Simulation summary

r2SCAN meta-GGA predicts that LaIrSi [P213] has a magnetic moment of 0.00 μB per atom. r2SCAN meta-GGA gives Ti2RuAg2 [I4/mmm] a magnetic moment of 0.00 μB per atom. r2SCAN meta-GGA predicts that trigonal NaPbBi7Si6O24 [P3] has a magnetic moment of 0.00 μB per atom. r2SCAN meta-GGA gives tetragonal Zr6GeSb [P-4] a magnetic moment of 0.00 μB per atom. r2SCAN meta-GGA gives monoclinic TlLaGe2O6 [C2/c] a magnetic moment of 0.00 μB per atom. r2SCANh predicts that tetragonal Ga16CON14 [P-4m2] has a magnetic moment of 0.00 μB per atom. HSE06 hybrid DFT gives orthorhombic Zn2SnSiN4 [Pmn21] a magnetic moment of 0.00 μB per atom. HSE06 hybrid DFT predicts that monoclinic UB4O8 [C2/c] (remark: the magnetic order is undecided) has a magnetic moment of 0.00 μB per atom. DFT (PBEsol) predicts that TlCu2Te2 [I4/mmm] has a magnetic moment of 0.00 μB per atom. r2SCAN meta-GGA gives rhombohedral nickel scandium sulfide NiSc7S6 [R-3] a magnetic moment of 0.00 μB per atom. HSE06 hybrid DFT predicts that monoclinic magnesium nickel gallium oxide Mg4Ni3Ga2O10 [C2/m] has a magnetic moment of 0.00 μB per atom. r2SCAN meta-GGA gives AlZr2O4(AsO4) [I-4] a magnetic moment of 0.00 μB per atom. r2SCAN meta-GGA predicts that cubic intermetallic ThScCu4 [F-43m] has a magnetic moment of 0.00 μB per atom. r2SCAN+rVV10 gives cubic intermetallic BaIr4Bi12 [Im-3] a magnetic moment of 0.00 μB per atom. DFT (PBEsol) gives rhombohedral hafnium nitride Hf12N13 [R-3] a magnetic moment of 0.00 μB per atom. r2SCAN meta-GGA gives hexagonal Nb5Ge3 a magnetic moment of 0.00 μB per atom.